aminated m-HfO2(001) (3.8 μ-NH2 nm⁻², 3.8 μ-OH nm⁻²), surface Hf atom (bonded to 6 O; 1.7 Å below the adsorbate-free surface's top heavy atom) beside adsorbed atomic O, surface coverage 0.95 nm⁻² by PBEsol ΔSCF on r2SCAN+rVV10 geometries (remark: its lab check passed, but had no case like this; the surface is metastable, as it has a lower form; its calibration, in a metal, may not carry over; at best metastable, as a reacted form is lower; a bond of the surface opens; less sure for a transition metal in a compound) -> Hf 4f7/2 core ionization energy (relative to the vacuum level of the surface with no adsorbate, calibrated using one experimental peak) 20.50 eV